Simulation summary

[DFT (PBEsol)] Li2WO4 in No. 2, window: 700 1400: Raman efficiency of the most intense line between 700 and 1400 cm⁻¹ = 647.3 10⁻⁹ per cm and steradian, Raman efficiency summed over all non-longitudinal modes between 700 and 1400 cm⁻¹ = 1206.9 10⁻⁹ per cm and steradian, fraction of the full spectrum's integrated Raman intensity due to the strongest line from 700 to 1400 cm⁻¹ = 30 %, highest Γ-point phonon frequency without LO–TO splitting = 834 cm^-1